At the DFT-PBEsol level, C2 Ta1 W3 (space group P6_3/mmc, hexagonal) shows an a of 3.003 Å, a c-axis lattice parameter of 19.57 Å, a density of 16.44 g/cm3, a mean nearest-neighbor separation of 2.253 Å, a min. C–1NN distance of 2.095 Å and a longest C–neighbour distance in the first coordination sphere of 2.174 Å.